Computed values

When nitrogen-doped silicon (Fd-3m) with a substitutional dopant concentration of 7.7×10²⁰ cm⁻³ (1.56 at.%) (periodic dopant array, charge state q = 0, cell fixed to the undoped r2SCAN lattice, local symmetry 3m, no SOC) is calculated with TASK on r²SCAN geometries (remark: not checked against measurements; another form is close in energy, and other methods may prefer it), the dopant-induced shift ΔE of the lowest-lying sublevel of the majority-spin valence-band edge is -0.081 eV, the share of the majority-spin VBM spectral weight carried by the lowest split level is 61 %, the majority-spin VB edge shift (doped − undoped), second-lowest split level is 0.093 eV and the majority-spin spectral weight of the second-lowest VBM sublevel is 28 %. When SiC (polytype 3C, space group F-43m, dopant In, C-site dopant occupancy 3.12%, concentration 1.5×10²¹ cm⁻³) (periodic charge-neutral doping, pristine r2SCAN lattice constants, SOC not included) is calculated with r2SCAN (remark: not checked against measurements), the dopant-induced shift ΔE of the lowest-lying sublevel of the majority-spin valence-band edge is -0.291 eV, the share of the majority-spin VBM spectral weight carried by the lowest split level is 79 %, the majority-spin VB edge shift (doped − undoped), second-lowest split level is 1.550 eV and the majority-spin spectral weight of the second-lowest VBM sublevel is 16 %. When 2H-WS2 (P63/mmc) with a substitutional N_S density of 7.7×10²⁰ cm⁻³ (2.08% of the S sublattice) (bulk layered compound, periodic impurities in the neutral charge state, lattice vectors from r2SCAN+rVV10 before doping, SOC off) is calculated with HSE06 on r²SCAN+rVV10 geometries (remark: not checked against measurements; its carriers are neither clearly free nor bound; the valence band edge is ill-defined), the energy shift upon doping of the lowest component of the split valence band maximum is -0.725 eV, the spectral weight w of the lowest-lying state split from the VB edge is 16 %, the valence band edge shift due to doping (second split component from the bottom) is 0.260 eV and the weight of the second-lowest split VBM level in the spectral function is 81 %. We ran LAK on r²SCAN geometries on SiC (polytype 3C, space group F-43m, dopant Sb, C-site dopant occupancy 3.12%, concentration 1.5×10²¹ cm⁻³) (periodic charge-neutral doping, pristine r2SCAN lattice constants, SOC not included) (remark: not checked against measurements) and found that its energy shift upon doping of the lowest component of the split valence band maximum is -0.469 eV, its spectral weight w of the lowest-lying state split from the VB edge is 44 %, its valence band edge shift due to doping (second split component from the bottom) is 0.440 eV and its weight of the second-lowest split VBM level in the spectral function is 52 %. We ran TASK on r²SCAN geometries on β-Ga2O3 (C2/m) with Si on 4.17% of the Ga sites (1.6×10²¹ cm⁻³) (periodic array of neutral dopants, site beside 4 O, at the undoped r2SCAN lattice, site symmetry m, no spin-orbit coupling) (remark: not checked against measurements) and found that its energy shift upon doping of the lowest component of the split valence band maximum is -0.244 eV, its spectral weight w of the lowest-lying state split from the VB edge is 7 %, its valence band edge shift due to doping (second split component from the bottom) is -0.065 eV, its weight of the second-lowest split VBM level in the spectral function is 33 %, its shift on doping of the third-lowest level into which the valence band edge splits is -0.007 eV and its spectral weight of the third-lowest level into which the valence band edge splits is 53 %. We ran r2SCAN on the P6₃mc phase of ZnO with 1.39% of its zinc atoms replaced by aluminum (5.9×10²⁰ cm⁻³) (periodic charge-neutral doping, pristine r2SCAN lattice constants, SOC not included) (remark: not checked against measurements) and found that its energy shift upon doping of the lowest component of the split valence band maximum is -0.279 eV, its spectral weight w of the lowest-lying state split from the VB edge is 11 %, its valence band edge shift due to doping (second split component from the bottom) is 0.007 eV and its weight of the second-lowest split VBM level in the spectral function is 84 %. When SiC (polytype 3C, space group F-43m, dopant Sn, C-site dopant occupancy 6.25%, concentration 3.0×10²¹ cm⁻³) (periodic charge-neutral doping, pristine r2SCAN lattice constants, SOC not included) is calculated with LAK on r²SCAN geometries (remark: not checked against measurements; the valence band edge is ill-defined), the energy shift upon doping of the lowest component of the split valence band maximum is -0.623 eV, the spectral weight w of the lowest-lying state split from the VB edge is 58 %, the valence band edge shift due to doping (second split component from the bottom) is 1.277 eV and the weight of the second-lowest split VBM level in the spectral function is 35 %. We ran HSE06 on r²SCAN geometries on 3C-SiC (F-43m) with In on 3.7% of the C sites (1.8×10²¹ cm⁻³) (periodic array of neutral dopants, at the undoped r2SCAN lattice, no spin-orbit coupling) (remark: not checked against measurements) and found that its dopant-induced shift ΔE of the lowest-lying sublevel of the majority-spin valence-band edge is -0.266 eV, its share of the majority-spin VBM spectral weight carried by the lowest split level is 80 %, its majority-spin VB edge shift (doped − undoped), second-lowest split level is 2.239 eV and its majority-spin spectral weight of the second-lowest VBM sublevel is 11 %. When SiC (polytype 3C, space group F-43m, dopant Al, C-site dopant occupancy 3.7%, concentration 1.8×10²¹ cm⁻³) (periodic charge-neutral doping, pristine r2SCAN lattice constants, SOC not included) is calculated with HSE06 on r²SCAN geometries (remark: not checked against measurements; the valence band edge is ill-defined), the dopant-induced shift ΔE of the lowest-lying sublevel of the majority-spin valence-band edge is -0.263 eV, the share of the majority-spin VBM spectral weight carried by the lowest split level is 76 %, the majority-spin VB edge shift (doped − undoped), second-lowest split level is 1.597 eV and the majority-spin spectral weight of the second-lowest VBM sublevel is 17 %. We ran LAK on r²SCAN geometries on 4H-SiC (P63mc) with In on 2.78% of the Si sites (1.3×10²¹ cm⁻³) (periodic array of neutral dopants, site beside 4 C (hexagonal), at the undoped r2SCAN lattice, site symmetry 3m, no spin-orbit coupling) (remark: not checked against measurements; another form is close in energy, and other methods may prefer it; its carriers are neither clearly free nor bound; the valence band edge is ill-defined) and found that its energy of the lowest minority-spin VBM-derived level relative to the undoped VBM is -0.205 eV, its spectral weight of the lowest VBM-derived level (minority spin) is 57 %, its change in energy with doping of the next-to-lowest level split from the top of the valence band, for minority spin is 0.448 eV and its spectral weight of the second-lowest minority-spin level derived from the valence-band edge is 39 %. When 3C-SiC (space group F-43m) with 0.926% of the C atoms replaced by Ge (4.5×10²⁰ cm⁻³) (periodic charge-neutral doping, pristine r2SCAN lattice constants, SOC not included) is calculated with r2SCAN (remark: not checked against measurements; the valence band edge is ill-defined), the energy shift upon doping of the lowest component of the split valence band maximum is -0.114 eV, the spectral weight w of the lowest-lying state split from the VB edge is 64 %, the valence band edge shift due to doping (second split component from the bottom) is 0.305 eV and the weight of the second-lowest split VBM level in the spectral function is 33 %. We ran TASK on r²SCAN geometries on In2O3:Y (Ia-3, 6.25% of In sites, [Y] = 1.9×10²¹ cm⁻³) (uncharged dopants in a regular array, each next to 6 oxygen atoms, r2SCAN lattice as before doping, point symmetry 2 at the dopant, SOC ignored) (remark: not checked against measurements; another form is close in energy, and other methods may prefer it) and found that its energy shift upon doping of the lowest component of the split valence band maximum is -0.106 eV, its spectral weight w of the lowest-lying state split from the VB edge is 18 %, its valence band edge shift due to doping (second split component from the bottom) is -0.014 eV and its weight of the second-lowest split VBM level in the spectral function is 76 %. When indium-doped silicon (Fd-3m) with a substitutional dopant concentration of 9.2×10²⁰ cm⁻³ (1.85 at.%) (periodic charge-neutral doping, pristine r2SCAN lattice constants, SOC not included) is calculated with TASK on r²SCAN geometries (remark: not checked against measurements), the energy shift upon doping of the lowest component of the split valence band maximum is -0.544 eV, the spectral weight w of the lowest-lying state split from the VB edge is 24 %, the valence band edge shift due to doping (second split component from the bottom) is 0.315 eV and the weight of the second-lowest split VBM level in the spectral function is 74 %. When 4H-SiC (space group P6₃mc) in which Bi replaces 2.08% of the C atoms (1.0×10²¹ cm⁻³) (periodically repeated neutral dopants, h site coordinated by 4 Si, r2SCAN lattice constants of the pristine host, site symmetry 3m, no SOC) is calculated with r2SCAN (remark: not checked against measurements; another form is close in energy, and other methods may prefer it; the valence band edge is ill-defined), the energy shift upon doping of the lowest component of the split valence band maximum is -0.297 eV, the spectral weight w of the lowest-lying state split from the VB edge is 48 %, the valence band edge shift due to doping (second split component from the bottom) is 0.409 eV and the weight of the second-lowest split VBM level in the spectral function is 45 %. We ran TASK on r²SCAN geometries on the P6₃mc phase of ZnO with 1.39% of its oxygen atoms replaced by fluorine (5.9×10²⁰ cm⁻³) (periodic charge-neutral doping, pristine r2SCAN lattice constants, SOC not included) (remark: not checked against measurements) and found that its energy shift upon doping of the lowest component of the split valence band maximum is -0.264 eV, its spectral weight w of the lowest-lying state split from the VB edge is 10 %, its valence band edge shift due to doping (second split component from the bottom) is 0.013 eV and its weight of the second-lowest split VBM level in the spectral function is 87 %. When 4H-SiC (space group P6₃mc) in which In replaces 6.25% of the C atoms (3.0×10²¹ cm⁻³) (periodically repeated neutral dopants, h site coordinated by 4 Si, r2SCAN lattice constants of the pristine host, site symmetry 3m, no SOC) is calculated with TASK on r²SCAN geometries (remark: not checked against measurements; another form is close in energy, and other methods may prefer it), the dopant-induced shift ΔE of the lowest-lying sublevel of the majority-spin valence-band edge is -0.308 eV, the share of the majority-spin VBM spectral weight carried by the lowest split level is 71 %, the majority-spin VB edge shift (doped − undoped), second-lowest split level is 3.924 eV and the majority-spin spectral weight of the second-lowest VBM sublevel is 10 %. We ran HSE06 on r²SCAN geometries on tantalum-doped R3m InGaZnO4 with a dopant concentration of 3.1×10²¹ cm⁻³ (25% of the zinc sites) (Ga/Zn layer-ordered crystal, periodic neutral dopants on Cs sites, pristine r2SCAN cell, no SOC) (remark: not checked against measurements; another form is close in energy, and other methods may prefer it; the valence band edge is ill-defined) and found that its dopant-induced shift ΔE of the lowest-lying sublevel of the majority-spin valence-band edge is -1.179 eV, its share of the majority-spin VBM spectral weight carried by the lowest split level is 12 %, its majority-spin VB edge shift (doped − undoped), second-lowest split level is -1.092 eV, its majority-spin spectral weight of the second-lowest VBM sublevel is 13 %, its shift on doping of the third-lowest level into which the valence band edge splits (majority spin) is -0.387 eV and its spectral weight of the third-lowest level into which the valence band edge splits (majority spin) is 18 %. When 4H-SiC (P63mc) with N on 2.78% of the Si sites (1.3×10²¹ cm⁻³) (periodic array of neutral dopants, site beside 4 C (quasi-cubic), at the undoped r2SCAN lattice, site symmetry m, no spin-orbit coupling) is calculated with LAK on r²SCAN geometries (remark: not checked against measurements; another form is close in energy, and other methods may prefer it; the valence band edge is ill-defined), the energy of the lowest minority-spin VBM-derived level relative to the undoped VBM is -0.330 eV, the spectral weight of the lowest VBM-derived level (minority spin) is 17 %, the change in energy with doping of the next-to-lowest level split from the top of the valence band, for minority spin is 0.007 eV, the spectral weight of the second-lowest minority-spin level derived from the valence-band edge is 48 %, the shift on doping of the third-lowest level into which the valence band edge splits (minority spin) is 0.640 eV and the spectral weight of the third-lowest level into which the valence band edge splits (minority spin) is 23 %. We ran r2SCAN on indium-doped silicon (Fd-3m) with a substitutional dopant concentration of 2.3×10²⁰ cm⁻³ (0.463 at.%) (periodic charge-neutral doping, pristine r2SCAN lattice constants, SOC not included) (remark: not checked against measurements) and found that its energy shift upon doping of the lowest component of the split valence band maximum is -0.320 eV, its spectral weight w of the lowest-lying state split from the VB edge is 13 %, its valence band edge shift due to doping (second split component from the bottom) is 0.083 eV and its weight of the second-lowest split VBM level in the spectral function is 85 %. We ran r2SCAN on β-Ga2O3:Br (C2/m) with [Br] = 1.6×10²¹ cm⁻³ (2.78% of the O sites) (periodic array of neutral dopants, site beside 3 Ga (1 of them tetrahedral), at the undoped r2SCAN lattice, no spin-orbit coupling) (remark: not checked against measurements; forms that distort the whole host were lower) and found that its energy shift upon doping of the lowest component of the split valence band maximum is -0.266 eV, its spectral weight w of the lowest-lying state split from the VB edge is 16 %, its valence band edge shift due to doping (second split component from the bottom) is -0.012 eV, its weight of the second-lowest split VBM level in the spectral function is 8 %, its shift on doping of the third-lowest level into which the valence band edge splits is 0.112 eV and its spectral weight of the third-lowest level into which the valence band edge splits is 67 %. We ran r2SCAN on SiC (polytype 3C, space group F-43m, dopant In, Si-site dopant occupancy 6.25%, concentration 3.0×10²¹ cm⁻³) (periodic charge-neutral doping, pristine r2SCAN lattice constants, SOC not included) (remark: not checked against measurements) and found that its energy shift upon doping of the lowest component of the split valence band maximum is -0.625 eV, its spectral weight w of the lowest-lying state split from the VB edge is 25 %, its valence band edge shift due to doping (second split component from the bottom) is 0.250 eV and its weight of the second-lowest split VBM level in the spectral function is 68 %. We ran LAK on r²SCAN geometries on In2O3:Si (Ia-3, 6.25% of In sites, [Si] = 1.9×10²¹ cm⁻³) (uncharged dopants in a regular array, each next to 6 oxygen atoms, r2SCAN lattice as before doping, point symmetry -3 at the dopant, SOC ignored) (remark: not checked against measurements; another form is close in energy, and other methods may prefer it) and found that its energy shift upon doping of the lowest component of the split valence band maximum is -0.272 eV, its spectral weight w of the lowest-lying state split from the VB edge is 12 %, its valence band edge shift due to doping (second split component from the bottom) is -0.082 eV, its weight of the second-lowest split VBM level in the spectral function is 14 %, its shift on doping of the third-lowest level into which the valence band edge splits is 0.068 eV and its spectral weight of the third-lowest level into which the valence band edge splits is 33 %. When 4H-SiC (space group P6₃mc) in which Ga replaces 6.25% of the Si atoms (3.0×10²¹ cm⁻³) (periodically repeated neutral dopants, h site coordinated by 4 C, r2SCAN lattice constants of the pristine host, site symmetry 3m, no SOC) is calculated with LAK on r²SCAN geometries (remark: not checked against measurements; another form is close in energy, and other methods may prefer it; its carriers are neither clearly free nor bound; the valence band edge is ill-defined), the energy shift upon doping of the lowest component of the split valence band maximum is -0.331 eV, the spectral weight w of the lowest-lying state split from the VB edge is 34 %, the valence band edge shift due to doping (second split component from the bottom) is 0.373 eV and the weight of the second-lowest split VBM level in the spectral function is 62 %. We ran LAK on r²SCAN geometries on Si-doped GaN (P63mc, 6.25% of N sites substituted, 2.7×10²¹ cm⁻³) (periodic charge-neutral doping, pristine r2SCAN lattice constants, SOC not included) (remark: not checked against measurements; the valence band edge is ill-defined) and found that its dopant-induced shift ΔE of the lowest-lying sublevel of the majority-spin valence-band edge is -0.151 eV, its share of the majority-spin VBM spectral weight carried by the lowest split level is 64 %, its majority-spin VB edge shift (doped − undoped), second-lowest split level is 1.741 eV and its majority-spin spectral weight of the second-lowest VBM sublevel is 21 %.